* Pt3Te2 (space group R32): DFT-PBEsol lowest zone-centre optic mode frequency (negative when imaginary) 100.0 1/cm
* GaAlNAs (space group P222$_1$, orthorhombic): PET-OMAD-S (machine-learned potential) lowest zone-centre optic mode frequency (negative when imaginary) 102.8 1/cm
* W4Mo3 (space group C2/m): EAM (force field) lowest zone-centre optic mode frequency (negative when imaginary) 135.8 1/cm
* Nb$_2$VMo (space group Fm$\bar{3}$m, cubic): DFT-PBEsol lowest zone-centre optic mode frequency (negative when imaginary) 211.9 1/cm
* ZrSn$_2$S$_2$Se$_4$ (space group Cm, monoclinic): rVV10 lowest zone-centre optic mode frequency (negative when imaginary) 35.62 1/cm
* MnAlSi (space group I4mm, tetragonal): DFT-PBEsol lowest zone-centre optic mode frequency (negative when imaginary) 304.1 1/cm
* ScPd$_2$AgGa$_2$ (space group P$\bar{3}$m1, trigonal): MACE-MPA-0 (machine-learned potential) lowest zone-centre optic mode frequency (negative when imaginary) 65.53 1/cm
* Co$_2$Ag$_2$Cu$_3$ (space group C2/m, monoclinic): MACE-MPA-0 (machine-learned potential) lowest zone-centre optic mode frequency (negative when imaginary) 91.83 1/cm
* CuZn$_2$Al (space group I4/mmm, tetragonal): PET-OMAD-S (machine-learned potential) lowest zone-centre optic mode frequency (negative when imaginary) 128.3 1/cm
* lithium zinc phosphate (LiZnPO$_4$) (space group I$\bar{4}$, tetragonal): DFT-PBEsol lowest zone-centre optic mode frequency (negative when imaginary) 167.8 1/cm, mean clamped-ion dielectric constant 2.734, n$_{avg}$ (long-wavelength limit, mean over directions) 1.654, n$_e$ − n$_o$ 0.021
* Hf$_4$NO (space group P2$_1$/c, monoclinic): DFT-PBEsol lowest zone-centre optic mode frequency (negative when imaginary) 94.96 1/cm
* Ti$_4$InBiN$_2$ (space group P$\bar{6}$m2, hexagonal): DFT-PBEsol lowest zone-centre optic mode frequency (negative when imaginary) 58.31 1/cm
* MgCd2ZnS4 (space group R3m): SevenNet-l3i5+D3(BJ) (machine-learned potential) lowest zone-centre optic mode frequency (negative when imaginary) 31.01 1/cm
* W$_5$Mo$_7$ (space group C2/m, monoclinic): MACE-MPA-0 (machine-learned potential) lowest zone-centre optic mode frequency (negative when imaginary) 96.93 1/cm
* Sc2NiAs (space group Amm2): MACE-MPA-0 (machine-learned potential) lowest zone-centre optic mode frequency (negative when imaginary) 116.8 1/cm
* Co$_2$NiCu$_2$ (space group R$\bar{3}$m, rhombohedral): PET-OMat-S (machine-learned potential) lowest zone-centre optic mode frequency (negative when imaginary) 76.53 1/cm